Calculated properties

Q: What does r²SCAN give for Zn-site In (InZn) in Al2ZnHf (P4/mmm) (1 in 8)?
A: The DOS near E_F (about ±0.4 eV) is 0.242 states/eV per atom.

Task: estimate the r²SCAN result for CaY2AlO (P4/mmm).
Answer: elastic stiffness constant C33 139.7 GPa, elastic stiffness constant C44 59.33 GPa, Poisson's ratio (Voigt–Reuss–Hill average) 0.205, longitudinal wave speed c_L in a polycrystal 6.170 km s⁻¹, transverse elastic wave velocity in the polycrystal 3.760 km s⁻¹ and elastic-constant Debye temperature T_D 446.3 K

Task: estimate the r²SCAN result for Ti-site Sn (SnTi) in TiS (P-6m2) (1 in 18).
Answer: DOS near E_F (about ±0.4 eV) 0.332 states/eV per atom

Task: estimate the r²SCAN result for As substituting for Si (site 3 of 4) in SnGe5Si2 (P3m1) (6.25% As).
Answer: DOS near E_F (about ±0.4 eV) 0.126 states/eV per atom

Task: estimate the r²SCAN result for CaMg2Pd9 (P4/mmm).
Answer: DOS near E_F (about ±0.4 eV) 0.778 states/eV per atom

Q: What does r²SCAN give for ordered Al0.25Ga1.75GeO5 (P2)?
A: The electron band mass is 0.32 m_e.

Task: estimate the r2SCAN+SOC result for Sb-site Pb (PbSb) (4-fold site) in BiAg4Sr2Sb3 (P-4m2) (1 in 12) (remark: doubtful: it includes the strain energy of another functional's geometry).
Answer: ΔE_sub 0.07 eV

Q: What does optPBE-vdW give for Al6Cu3LiNi2Y6 (P-6)?
A: The DOS near E_F (about ±0.4 eV) is 0.760 states/eV per atom.

Task: estimate the r²SCAN result for neutral interstitial Y (Y_i) in In2Sc3Y3N8 (Pm) (32-atom cell).
Answer: theoretical largest eigenvalue gap in the neighborhood of the Fermi level 1.167 eV and theoretical energy of the lowest unoccupied state relative to the highest occupied state 0.000 eV

Task: estimate the r2SCAN+rVV10 result for NiRhBa2 (R3m).
Answer: DOS near E_F (about ±0.4 eV) 0.812 states/eV per atom, spin polarization around the Fermi energy -1.50 % and largest local spin magnetic moment μ_spin 0.073 μ_B

Task: estimate the HSE12s result for a (11-20)-oriented Ni3PtSc4 surface (R-3m) (11.2 Å film).
Answer: theoretical band gap 0.00 eV

Task: estimate the SCAN result for SnAg2Zr (Fm-3m).
Answer: theoretical band gap 0.00 eV

Q: What does rev-vdW-DF2 give for a (101)-oriented Sc2Ge surface (P4/nmm) (10.6 Å film) (remark: doubtful: it includes the strain energy of another functional's geometry)?
A: The surface energy is 1.66 J/m2.

Q: What does r²SCAN give for Pt substituting for V in MgV2O4 (I41/amd) (1 in 8)?
A: The DOS near E_F (about ±0.4 eV) is 0.279 states/eV per atom, the spin polarization around the Fermi energy is 44.65 %, the total spin moment m_s of the cell is 3 μ_B and the largest local spin magnetic moment μ_spin is 1.722 μ_B.

Q: What does HSE06 give for neutral Te on the Se site (TeSe) (site 1 of 3) in ordered WSe1.5Te0.5 (P-6m2) (36-atom cell)?
A: The theoretical largest eigenvalue gap in the neighborhood of the Fermi level is 1.162 eV and the theoretical energy of the lowest unoccupied state relative to the highest occupied state is 1.162 eV.

Task: estimate the rVV10 result for a neutral Al vacancy defect (VAl) (site 1 of 2) in ordered In0.25Al0.75P0.5As0.5 (Amm2) (32-atom cell) (remark: doubtful).
Answer: total spin moment m_s of the cell 0.185 μ_B and largest local spin magnetic moment μ_spin 0.018 μ_B

Q: What does HSE06+D3(BJ) give for Pt4ZrS5Se5 (Cm)?
A: The theoretical band gap is 0.96 eV.

Q: What does HSE06 give for Sb-site P (P_Sb) in V6GeSb (Pm-3) (1 in 4) (remark: doubtful: the cell isn't fully relaxed)?
A: The DOS near E_F (about ±0.4 eV) is 0.646 states/eV per atom.

Task: estimate the HSE06 result for a neutral N vacancy defect (VN) (site 1 of 2) in NbHf3Sc2N6 (C2/m) (36-atom cell).
Answer: DOS near E_F (about ±0.4 eV) 0.197 states/eV per atom

Task: estimate the r²SCAN result for a (110)-oriented ordered Hf0.5Ti0.5Si2 surface (F222) (8.4 Å film).
Answer: DOS near E_F (about ±0.2 eV) 0.545 states/eV per atom

Task: estimate the PBEsol result for a (100)-oriented Pt3YP surface (I4mm) (5.9 Å film).
Answer: DOS near E_F (about ±0.2 eV) 0.684 states/eV per atom

Q: What does LDA give for a 2D slab of Bi5SbS2Te7 (Cm) (2 layers)?
A: The theoretical lowest direct bandgap is 0.639 eV.

Task: estimate the HSE06 result for a neutral Ga-on-P antisite (next to 2 B) in InGaBP3 (Imm2) (30-atom cell).
Answer: theoretical largest eigenvalue gap in the neighborhood of the Fermi level 0.858 eV and theoretical energy of the lowest unoccupied state relative to the highest occupied state 0.858 eV

Q: What does r²SCAN give for Ga-site Zn (ZnGa) (site 1 of 2) in ordered Ga0.75Al0.25Sb (P-4m2) (1 in 12)?
A: The lattice parameter along the a axis is 4.330 Å, the lattice parameter c is 12.33 Å, the average bond length at the dopant site (4 nearest neighbors) is 2.621 Å and the relative change in volume per atom is -0.322 %.

Q: What does r2SCAN+rVV10 give for a (101)-oriented In2FeSe4 surface (I-42m) (10.3 Å film)?
A: The magnetization M is 0.57 μB/atom.

Q: What does rMS-RPBEl give for a (101)-oriented Cu2PS4 surface (I-42m) (13.8 Å film) (remark: doubtful: it includes the strain energy of another functional's geometry)?
A: The surface energy is 0.09 J/m2.

Task: estimate the r²SCAN result for AlIn2AsSb2 (Pm).
Answer: lattice parameter along the a axis 7.664 Å, unit cell dimension b 4.427 Å and lattice parameter c 10.83 Å

Task: estimate the HSE06 result for ordered Cd0.8Zn0.2Te (Cm).
Answer: theoretical largest eigenvalue gap in the neighborhood of the Fermi level 1.595 eV and theoretical energy of the lowest unoccupied state relative to the highest occupied state 1.595 eV
As measured, Cd0.8Zn0.2Te (alloy, F-43m) has an optical gap of 1.57 eV (300 K, transmission cut-on energy, optical transmission).

Q: What does PBEsol give for Sc2AlIn3Te8 (C2/m)?
A: The enthalpy of formation is -0.57 eV/atom.

Task: estimate the r2SCAN+SOC result for Al-site Zn (ZnAl) (8-fold site) in Al3Ni4Hf (R-3m) (1 in 12).
Answer: DOS near E_F (about ±0.4 eV) 0.509 states/eV per atom

Q: What does r²SCAN give for neutral Sn on the In site (SnIn) in SnInNi3Se2 (R-3m) (28-atom cell)?
A: The mean outward relaxation of the nearest neighbours around the defect is -0.030 Å and the maximum change in position of a host atom is 0.035 Å.

Task: estimate the r2SCAN+D3(BJ) result for TaMoSe4 (Cm).
Answer: average spacing between adjacent layers 6.430 Å